Calculated properties

- Cs2NaMnBr6 [I4/mmm]: r2SCAN+U density 4.12 g/cm³, decomposition energy (negative if stable) 34 meV atom⁻¹, DOS at the Fermi level 0.07 per eV per atom
- Ca2Ni3F15 [P1]: r2SCAN+U formation enthalpy -2.40 eV per atom
- Zr3Pd4Bi4 intermetallic [Cm, no. 8]: DFT-PBE formation enthalpy -0.53 eV per atom
- Pd3Tl4Pb2 intermetallic [P6/mmm, no. 191]: DFT-r2SCAN density 11.76 g/cm³, cohesive energy of the solid 3.03 eV per atom, DOS at the Fermi level 0.434 per eV per atom